Calculated properties

Calculations on BaAg2GeSe4 (I-42m, tetragonal) with DFT (PBEsol) yield a calculated bandgap of 0.00 eV. Experiment gives BaAg2GeSe4 (orthorhombic, I222) a band gap of 1.57 eV.